Q: What does r2SCAN+U+rVV10 give for RuZrNi2Cl12 in P2/c?
A: The modulus of elasticity in shear is 11 GPa and the elastic modulus (E) is 28 GPa.

Task: estimate the DFT (r2SCAN) result for Be15SiB2C6 in P-4m2.
Answer: modulus of elasticity in shear 222 GPa and elastic modulus (E) 483 GPa